Simulation summary

compound  symmetry  theory  remark  maximum zone-center phonon frequency (no LO-TO splitting) [1/cm]
Si5C3  R3m  r²SCAN  without LO-TO splitting  815